LiLaCdAs2 [Pmmm] by PET-OMAD-S (machine-learned potential) -> cell volume per atom 21 Å^3/atom
PbSb2Te4, 2D slab, two layers, parallel, Te over Sb by rev-vdW-DF2 -> VBM depth below vacuum 5.0 eV
ZrCl4 [P2/c, monoclinic] by HSE06@PBE -> calculated VBM–CBM gap 5.2 eV
WSeTe, 2D slab, two layers, turned 180°, Se over a hollow by PBE+D3(BJ) (remark: doubtful) -> VBM depth below vacuum 4.1 eV
MoSeTe, 2D slab by revTPSS (remark: doubtful: it includes the strain energy of another functional's geometry) -> enthalpy of formation -0.5 eV atom⁻¹
Cd2ZnSe2Te [Imm2, orthorhombic] by Stillinger-Weber (force field) -> bulk modulus B0 55 GPa
NaLiAl2S4 [P3m1, trigonal], 1 + 1 superlattice by PBE -> enthalpy of formation -1.0 eV atom⁻¹
BaSrTi2O6 [Pmma, orthorhombic], 2 + 2 superlattice by PBE (remark: doubtful) -> mh* (harmonic average over directions) 1.153 m₀
MoWS3Se [P3m1, trigonal], 1 + 1 superlattice by SevenNet-l3i5+D3(BJ) (machine-learned potential) -> cell volume per atom 18 Å^3/atom
MgCdZn2O4 [Pm, monoclinic], 1 + 1 superlattice by PBE (remark: doubtful: it includes the strain energy of another functional's geometry) -> enthalpy of formation -1.5 eV atom⁻¹
Hf2N2IBr, 2D slab, two layers, turned 180°, I over N by r²SCAN+rVV10 (remark: doubtful) -> VBM depth below vacuum 5.6 eV
TiGaAl2Sb2As2 [P-4m2, tetragonal], 2 + 2 superlattice by r2SCAN -> net magnetic moment μ 0.1 Bohr magnetons per atom
AlGaPAs [P3m1, trigonal], 3 + 3 superlattice by MACE-MPA-0 (machine-learned potential) -> enthalpy of formation -0.5 eV atom⁻¹
InGaAlAs2Sb [Pmm2, orthorhombic], 1 + 1 superlattice by PW91 (remark: doubtful: it includes the strain energy of another functional's geometry) -> enthalpy of formation -0.3 eV atom⁻¹
Sb3AlP4 [Pmm2] by PBE -> N(E) within ~0.4 eV of EF 0.214 states/eV per atom
Cd3HgS2Te2 [P3m1] by PBEsol -> cell volume per atom 29 Å^3/atom
Pt2NiPdSi2 [P-4m2], 2 + 2 superlattice by LDA -> N(E) within ~0.4 eV of EF 0.410 states/eV per atom
Ti2TaNbSi2Ge2 [Pmm2, orthorhombic], 1 + 1 superlattice by r2SCAN -> N(E) within ~0.4 eV of EF 0.477 states/eV per atom
SnTe2, 2D slab, two layers, parallel, Te over a deeper Te by PBE+D3(BJ) -> electron work function 4.9 eV
HfTiSi2 [Cmmm] by vdW-DF2 (remark: doubtful: it relaxed to a cell whose proportions differ from the given one's by over 8%) -> cell volume per atom 18 Å^3/atom
Ta2Nb2Si3Ge [Pm] by LDA -> N(E) within ~0.4 eV of EF 0.435 states/eV per atom
CaH2 [Fm-3m] by PBEsol -> cell length a 5.363 angstrom, density ρ 1.812 g/cm3, average nearest-neighbor distance ⟨dNN⟩ 2.322 angstrom, mean Ca–neighbor distance (8 nearest neighbors) 2.322 angstrom [lab value: CaH2 (Pnma): density 1.9 g/cm³ (298 K)]
Ga2TeSe, sheet, two layers, parallel, Te over Se by LDA+SOC (remark: doubtful) -> E_vac − E_CBM 4.8 eV
CrPCl, 2D slab by LDA -> maximum local spin moment 2.162 μ_B